Relaxed structures from a DFT study of interstitial B at the 1/2⟨111⟩ edge dislocation in W (Im-3m)

They can include metastable forms and reference structures, such as a clean host or a free molecule. Learned potentials proposed many of the starting structures, and made any amorphous part.

The defect in the dipole's cell (BW609), relaxed in PBEsol with the first 425 atoms held:
610
Lattice="39.8148 0 0 0.4843 31.2347 -2.5757 0 0 7.7272" pbc="T T T"
W 19.298 15.622 -1.289
W 0.711 15.689 -1.291
W 3.355 15.82 -1.294
W 16.659 15.759 -1.286
W 6.01 15.929 -1.294
W 14.012 15.882 -1.284
W 8.679 15.984 -1.291
W 11.351 15.967 -1.287
W 0.592 20.234 -1.29
W 3.272 20.339 -1.292
W 16.762 20.297 -1.286
W 5.967 20.417 -1.292
W 11.377 20.444 -1.288
W 14.076 20.389 -1.286
W 8.672 20.455 -1.29
W 0.388 24.712 -1.285
W 3.152 24.807 -1.289
W 16.925 24.777 -1.291
W 5.909 24.88 -1.291
W 8.663 24.918 -1.29
W 11.415 24.911 -1.289
W 14.168 24.861 -1.289
W 40.011 29.091 -1.287
W 3.028 29.21 -1.289
W 17.08 29.177 -1.29
W 5.849 29.31 -1.29
W 14.257 29.289 -1.29
W 8.653 29.368 -1.291
W 11.45 29.361 -1.29
W 5.374 9.097 -0.057
W 7.901 9.272 -0.063
W 0.574 0.068 -0.001
W 17.627 0.074 -0.002
W 3.426 0.197 -0.001
W 14.772 0.211 -0.003
W 6.273 0.311 -0.003
W 11.928 0.324 0
W 9.102 0.365 -0.002
W 26.237 4.12 -0.001
W 29.012 4.095 0
W 31.789 4.123 0.001
W 23.455 4.192 0
W 34.573 4.195 0
W 20.657 4.295 0.002
W 37.372 4.295 -0.003
W 0.37 4.408 -0.006
W 17.84 4.415 0.005
W 3.21 4.536 -0.01
W 14.991 4.553 0.006
W 6.105 4.687 -0.01
W 12.079 4.715 -0.001
W 9.093 4.819 0
W 23.569 8.638 -0.002
W 26.292 8.576 -0.002
W 29.019 8.553 -0.001
W 31.748 8.574 0.001
W 34.474 8.634 0.002
W 20.855 8.729 0.001
W 37.193 8.722 -0.002
W 18.154 8.838 0.008
W 39.901 8.827 -0.008
W 2.76 8.949 -0.023
W 15.489 8.968 0.026
W 10.375 9.293 0.041
W 31.713 13.048 0.002
W 23.664 13.137 -0.005
W 26.338 13.055 -0.004
W 34.39 13.124 0.003
W 37.052 13.234 0.002
W 21.007 13.252 -0.003
W 18.364 13.384 -0.001
W 39.701 13.363 0
W 2.523 13.502 -0.004
W 15.731 13.528 0.002
W 5.157 13.643 -0.005
W 7.801 13.742 -0.004
W 13.098 13.666 0.002
W 10.452 13.753 0
W 18.472 17.949 0.001
W 39.592 17.923 -0.003
W 2.43 18.047 -0.005
W 5.097 18.148 -0.005
W 15.82 18.071 0.002
W 7.779 18.21 -0.003
W 10.468 18.217 0
W 13.151 18.166 0.002
W 2.308 22.552 -0.002
W 5.031 22.632 -0.004
W 15.933 22.578 -0.001
W 7.758 22.681 -0.003
W 10.486 22.687 -0.001
W 13.212 22.651 0
W 2.158 26.983 0
W 16.072 27.02 -0.002
W 4.952 27.076 -0.002
W 7.733 27.134 -0.003
W 10.508 27.145 -0.002
W 13.285 27.104 -0.001
W 38.972 31.217 -0.001
W 12.895 9.13 0.063
W 7.845 6.914 1.249
W 22.458 2.027 1.288
W 36.509 2.071 1.286
W 19.623 2.152 1.289
W 39.346 2.193 1.285
W 2.385 2.325 1.284
W 16.77 2.29 1.288
W 13.895 2.44 1.286
W 5.261 2.468 1.286
W 8.141 2.579 1.282
W 11.014 2.568 1.288
W 28.098 6.325 1.287
W 30.85 6.332 1.288
W 22.591 6.436 1.289
W 25.346 6.362 1.287
W 33.605 6.383 1.288
W 19.829 6.534 1.292
W 36.365 6.465 1.286
W 17.058 6.646 1.3
W 39.13 6.564 1.281
W 2.091 6.674 1.271
W 4.908 6.789 1.259
W 14.248 6.765 1.31
W 11.331 6.902 1.325
W 25.418 10.831 1.284
W 28.12 10.79 1.286
W 30.826 10.796 1.288
W 33.528 10.847 1.29
W 22.728 10.913 1.284
W 36.219 10.936 1.29
W 20.054 11.022 1.287
W 38.894 11.047 1.287
W 17.401 11.149 1.293
W 1.731 11.175 1.279
W 4.355 11.326 1.27
W 14.775 11.3 1.302
W 6.958 11.479 1.267
W 9.565 11.543 1.288
W 12.173 11.461 1.306
W 36.124 15.464 1.291
W 20.178 15.576 1.285
W 38.766 15.598 1.287
W 1.592 15.734 1.284
W 17.539 15.714 1.289
W 14.896 15.844 1.292
W 4.239 15.86 1.281
W 12.24 15.945 1.29
W 6.899 15.955 1.283
W 9.57 15.986 1.287
W 1.483 20.271 1.284
W 17.653 20.261 1.288
W 4.169 20.369 1.283
W 6.868 20.435 1.285
W 12.278 20.431 1.289
W 14.973 20.361 1.29
W 9.574 20.457 1.287
W 1.309 24.746 1.289
W 17.845 24.745 1.283
W 4.072 24.835 1.286
W 15.086 24.836 1.286
W 6.828 24.898 1.285
W 9.58 24.921 1.286
W 12.332 24.899 1.287
W 1.141 29.131 1.288
W 18.025 29.135 1.285
W 3.97 29.246 1.286
W 6.786 29.336 1.285
W 12.383 29.343 1.285
W 15.196 29.255 1.286
W 9.586 29.374 1.285
W 3.644 8.994 2.544
W 6.228 9.16 2.504
W 8.746 9.3 2.54
W 18.579 0.028 2.575
W 1.525 0.112 2.575
W 4.377 0.238 2.574
W 15.724 0.166 2.573
W 7.218 0.338 2.571
W 12.874 0.291 2.574
W 10.042 0.362 2.574
W 27.163 4.106 2.575
W 29.937 4.099 2.576
W 32.716 4.143 2.576
W 24.384 4.164 2.575
W 35.505 4.226 2.575
W 21.591 4.258 2.577
W 38.308 4.331 2.572
W 1.313 4.449 2.568
W 18.781 4.373 2.579
W 15.946 4.505 2.583
W 4.167 4.583 2.566
W 7.089 4.737 2.574
W 13.058 4.661 2.581
W 10.076 4.81 2.566
W 24.476 8.614 2.573
W 27.2 8.563 2.574
W 29.928 8.555 2.576
W 32.656 8.59 2.577
W 21.758 8.696 2.575
W 35.381 8.661 2.577
W 19.052 8.8 2.581
W 38.098 8.755 2.572
W 0.982 8.865 2.564
W 16.375 8.921 2.593
W 13.754 9.07 2.625
W 11.222 9.255 2.642
W 24.554 13.105 2.571
W 32.607 13.068 2.578
W 21.891 13.211 2.572
W 35.28 13.158 2.579
W 19.244 13.339 2.574
W 37.936 13.276 2.577
W 0.766 13.408 2.574
W 16.608 13.479 2.577
W 3.401 13.55 2.571
W 13.976 13.623 2.578
W 6.037 13.683 2.571
W 11.336 13.732 2.577
W 8.685 13.758 2.573
W 19.353 17.905 2.576
W 0.66 17.966 2.572
W 16.705 18.033 2.577
W 3.317 18.084 2.57
W 14.043 18.138 2.578
W 5.99 18.174 2.571
W 8.675 18.219 2.573
W 11.364 18.205 2.576
W 0.498 22.487 2.577
W 16.838 22.548 2.574
W 3.215 22.581 2.572
W 14.12 22.63 2.576
W 5.939 22.653 2.572
W 8.667 22.688 2.573
W 11.395 22.68 2.575
W 40.102 26.911 2.577
W 3.09 27.016 2.574
W 17.005 26.986 2.572
W 5.88 27.1 2.573
W 8.658 27.144 2.573
W 11.433 27.137 2.574
W 14.212 27.08 2.574
W 37.07 31.13 2.574
W 20.015 31.216 2.575
W 3.022 6.712 3.841
W 5.87 6.835 3.829
W 5.223 11.382 3.842
W 7.826 11.514 3.846
W 34.625 1.996 3.863
W 20.57 2.109 3.864
W 37.454 2.111 3.861
W 0.48 2.236 3.86
W 17.724 2.243 3.864
W 3.342 2.372 3.86
W 14.856 2.39 3.862
W 6.223 2.512 3.862
W 11.973 2.532 3.86
W 9.099 2.584 3.859
W 26.263 6.345 3.862
W 29.015 6.322 3.863
W 31.768 6.345 3.864
W 23.51 6.408 3.863
W 34.524 6.407 3.863
W 20.75 6.499 3.866
W 37.286 6.497 3.86
W 0.238 6.599 3.854
W 17.984 6.607 3.872
W 15.193 6.724 3.884
W 8.96 6.919 3.85
W 12.319 6.864 3.899
W 26.318 10.813 3.861
W 29.022 10.786 3.862
W 31.728 10.808 3.864
W 23.624 10.882 3.859
W 34.427 10.874 3.866
W 20.943 10.983 3.861
W 37.113 10.971 3.865
W 18.283 11.105 3.866
W 39.78 11.088 3.86
W 2.609 11.222 3.852
W 15.648 11.246 3.874
W 13.041 11.413 3.883
W 10.437 11.53 3.874
W 21.058 15.53 3.86
W 37.005 15.508 3.865
W 39.646 15.643 3.862
W 18.419 15.668 3.863
W 2.473 15.778 3.858
W 15.778 15.802 3.867
W 5.124 15.897 3.857
W 13.127 15.916 3.867
W 7.788 15.974 3.86
W 10.46 15.981 3.864
W 39.518 20.195 3.863
W 2.377 20.306 3.859
W 15.868 20.331 3.865
W 5.068 20.395 3.859
W 7.77 20.447 3.861
W 13.178 20.412 3.865
W 10.476 20.453 3.863
W 2.231 24.778 3.863
W 16.005 24.808 3.861
W 4.99 24.859 3.861
W 7.746 24.911 3.861
W 10.498 24.919 3.862
W 13.25 24.882 3.862
W 39.063 29.049 3.864
W 18.971 29.092 3.86
W 2.086 29.171 3.863
W 16.137 29.217 3.861
W 4.91 29.28 3.861
W 13.319 29.319 3.861
W 7.72 29.356 3.861
W 10.518 29.371 3.861
W 16.676 0.12 5.149
W 5.325 0.277 5.149
W 13.822 0.253 5.149
W 8.161 0.356 5.148
W 36.438 4.259 5.149
W 39.246 4.369 5.146
W 2.259 4.491 5.142
W 5.133 4.634 5.141
W 11.078 4.768 5.137
W 25.384 8.593 5.149
W 39.001 8.79 5.146
W 1.873 8.905 5.135
W 4.513 9.043 5.108
W 7.064 9.223 5.073
W 25.445 13.078 5.147
W 22.777 13.173 5.147
W 20.125 13.295 5.148
W 1.645 13.455 5.149
W 4.278 13.598 5.146
W 6.918 13.717 5.147
W 38.711 17.879 5.149
W 1.544 18.008 5.147
W 4.206 18.118 5.146
W 6.884 18.195 5.147
W 17.742 22.515 5.148
W 4.122 22.608 5.147
W 6.848 22.669 5.148
W 17.939 26.949 5.147
W 6.806 27.119 5.148
W 9.583 27.148 5.149
W 15.141 27.052 5.149
W 39.438 0.025 5.15
W 2.475 0.155 5.151
W 10.984 0.347 5.151
W 25.311 4.14 5.151
W 28.088 4.098 5.151
W 30.863 4.108 5.152
W 22.524 4.224 5.152
W 33.644 4.167 5.151
W 19.72 4.334 5.154
W 16.896 4.459 5.158
W 14.028 4.606 5.156
W 8.095 4.783 5.159
W 28.11 8.556 5.15
W 30.838 8.562 5.152
W 33.565 8.611 5.153
W 22.663 8.666 5.15
W 36.287 8.69 5.151
W 19.952 8.763 5.154
W 17.263 8.878 5.163
W 14.616 9.017 5.187
W 12.057 9.2 5.225
W 9.556 9.3 5.156
W 33.499 13.094 5.154
W 36.167 13.195 5.154
W 38.819 13.319 5.152
W 17.486 13.431 5.151
W 14.854 13.577 5.154
W 12.218 13.703 5.154
W 9.568 13.762 5.15
W 17.589 17.992 5.153
W 14.932 18.106 5.154
W 9.572 18.221 5.15
W 12.259 18.189 5.153
W 1.403 22.52 5.151
W 15.027 22.606 5.151
W 9.577 22.69 5.15
W 12.304 22.668 5.151
W 1.223 26.947 5.152
W 4.022 27.047 5.15
W 12.358 27.123 5.15
W 38.021 31.173 5.15
W 35.567 2.032 6.438
W 21.515 2.067 6.44
W 18.675 2.197 6.44
W 38.399 2.151 6.436
W 1.431 2.28 6.436
W 15.814 2.339 6.439
W 4.301 2.42 6.437
W 12.933 2.49 6.436
W 7.182 2.55 6.436
W 10.057 2.582 6.439
W 27.181 6.332 6.438
W 29.933 6.325 6.439
W 24.428 6.383 6.439
W 32.686 6.362 6.44
W 35.444 6.435 6.438
W 21.671 6.467 6.441
W 38.208 6.53 6.435
W 1.163 6.636 6.426
W 18.907 6.569 6.446
W 3.961 6.749 6.413
W 6.849 6.882 6.393
W 27.219 10.799 6.437
W 29.924 10.788 6.439
W 32.629 10.825 6.441
W 21.835 10.947 6.436
W 24.52 10.855 6.435
W 35.324 10.903 6.442
W 38.005 11.008 6.439
W 0.849 11.131 6.433
W 19.167 11.063 6.44
W 16.523 11.196 6.447
W 3.483 11.273 6.424
W 6.089 11.435 6.417
W 8.694 11.537 6.429
W 37.886 15.553 6.44
W 16.128 6.685 6.456
W 13.293 6.811 6.466
W 10.273 6.922 6.451
W 13.906 11.357 6.457
W 11.304 11.501 6.455
W 29.905 19.708 -1.299
W 27.294 19.757 -1.311
W 32.516 19.806 -1.286
W 24.689 19.891 -1.302
W 22.068 20.044 -1.292
W 35.122 19.967 -1.285
W 37.752 20.108 -1.288
W 19.426 20.178 -1.288
W 25.218 24.432 -1.284
W 31.826 24.357 -1.254
W 34.672 24.491 -1.273
W 22.43 24.559 -1.292
W 37.448 24.606 -1.282
W 19.673 24.675 -1.292
W 28.543 28.631 -1.283
W 31.419 28.688 -1.29
W 25.657 28.759 -1.266
W 34.307 28.833 -1.29
W 22.769 28.917 -1.282
W 37.171 28.967 -1.287
W 19.914 29.052 -1.288
W 28.242 24.326 -1.245
W 26.539 22.057 -0.056
W 29.024 13.024 -0.003
W 26.38 17.547 -0.008
W 29.027 17.486 -0.008
W 31.681 17.523 -0.008
W 34.321 17.642 -0.002
W 23.745 17.671 -0.004
W 21.112 17.811 -0.001
W 36.953 17.784 -0.002
W 29.047 21.943 -0.048
W 31.546 22.009 0.041
W 23.966 22.226 -0.02
W 34.1 22.198 0.022
W 36.736 22.334 0.007
W 21.319 22.363 -0.006
W 39.416 22.449 0.002
W 18.638 22.477 -0.003
W 30.533 26.459 -0.03
W 33.497 26.62 0.005
W 24.53 26.656 0.002
W 21.68 26.793 -0.001
W 36.354 26.756 0.004
W 18.869 26.914 -0.004
W 39.169 26.875 0.002
W 27.615 30.882 0.005
W 30.431 30.872 0.007
W 24.776 30.99 0.008
W 33.268 30.966 0
W 21.918 31.129 0.004
W 36.122 31.091 -0.002
W 27.505 26.449 0.06
W 29.906 24.25 1.208
W 26.158 24.378 1.241
W 25.28 1.921 1.29
W 28.078 1.863 1.29
W 30.871 1.883 1.289
W 33.683 1.963 1.288
W 25.47 15.331 1.281
W 28.136 15.266 1.282
W 30.807 15.269 1.285
W 33.473 15.344 1.289
W 22.82 15.443 1.283
W 28.163 19.72 1.268
W 30.783 19.713 1.278
W 25.558 19.846 1.272
W 33.384 19.858 1.294
W 22.944 19.997 1.28
W 35.996 20.017 1.289
W 20.31 20.135 1.286
W 38.636 20.151 1.287
W 32.804 24.407 1.303
W 23.356 24.52 1.277
W 35.602 24.531 1.299
W 20.59 24.637 1.283
W 38.368 24.643 1.293
W 29.495 28.621 1.302
W 26.627 28.692 1.308
W 32.381 28.733 1.283
W 23.728 28.863 1.297
W 35.264 28.879 1.286
W 20.863 29.008 1.288
W 38.12 29.01 1.289
W 27.384 22.04 2.514
W 24.822 22.179 2.547
W 27.232 13.039 2.572
W 29.92 13.024 2.574
W 27.262 17.52 2.568
W 29.914 17.485 2.569
W 24.623 17.628 2.57
W 32.563 17.556 2.572
W 35.199 17.69 2.575
W 21.99 17.764 2.573
W 37.832 17.831 2.574
W 29.879 21.892 2.564
W 32.393 22.082 2.608
W 34.974 22.245 2.593
W 22.203 22.317 2.565
W 19.533 22.44 2.572
W 37.625 22.374 2.581
W 28.543 26.273 2.616
W 31.555 26.508 2.562
W 25.486 26.593 2.58
W 34.46 26.671 2.58
W 22.621 26.753 2.572
W 37.294 26.798 2.58
W 19.802 26.876 2.572
W 25.726 30.945 2.582
W 28.555 30.858 2.582
W 31.373 30.893 2.581
W 34.219 31.007 2.574
W 22.872 31.081 2.582
B 28.875 23.788 3.292
W 26.429 19.807 3.837
W 26.216 1.895 3.866
W 29.008 1.861 3.867
W 31.806 1.904 3.865
W 23.402 1.99 3.866
W 26.357 15.302 3.856
W 29.025 15.259 3.859
W 31.697 15.287 3.862
W 23.702 15.402 3.857
W 34.358 15.38 3.866
W 29.034 19.704 3.855
W 31.647 19.761 3.865
W 23.818 19.947 3.853
W 34.25 19.916 3.867
W 21.19 20.09 3.86
W 36.872 20.063 3.865
W 18.539 20.219 3.864
W 26.884 24.317 3.89
W 30.991 24.291 3.895
W 24.222 24.474 3.862
W 33.754 24.453 3.88
W 21.501 24.599 3.856
W 36.529 24.57 3.874
W 18.756 24.71 3.86
W 39.287 24.678 3.867
W 27.586 28.638 3.866
W 30.453 28.631 3.868
W 24.693 28.807 3.877
W 33.343 28.78 3.86
W 36.217 28.925 3.864
W 21.816 28.962 3.867
W 28.127 13.028 5.148
W 28.143 17.497 5.143
W 30.797 17.501 5.146
W 25.5 17.584 5.144
W 33.442 17.598 5.147
W 22.867 17.716 5.147
W 36.075 17.737 5.15
W 28.225 21.999 5.08
W 25.681 22.107 5.116
W 23.082 22.27 5.14
W 20.428 22.401 5.147
W 20.739 26.835 5.149
W 35.169 31.048 5.149
W 30.816 13.033 5.152
W 20.232 17.857 5.152
W 30.715 21.965 5.187
W 33.241 22.141 5.183
W 35.851 22.292 5.163
W 38.519 22.412 5.156
W 29.504 26.381 5.164
W 26.478 26.546 5.195
W 32.535 26.57 5.165
W 23.567 26.707 5.159
W 35.406 26.716 5.158
W 38.234 26.837 5.155
W 26.674 30.907 5.153
W 29.493 30.858 5.155
W 32.319 30.928 5.152
W 23.824 31.036 5.158
W 20.966 31.174 5.153
W 27.148 1.875 6.441
W 29.94 1.869 6.441
W 32.744 1.932 6.44
W 24.343 1.953 6.441
W 27.245 15.281 6.433
W 29.916 15.259 6.435
W 32.586 15.312 6.439
W 24.585 15.364 6.432
W 35.242 15.42 6.441
W 21.938 15.485 6.435
